Simulation summary

MS-PBEl predicts that Cr4IrRh3 [I4/mmm] (remark: doubtful: the cell and its end members may not have kept one structure) has an excess enthalpy over a mechanical mixture of P4/mmm CrRh and P4/mmm CrIr of -4.726 meV per atom.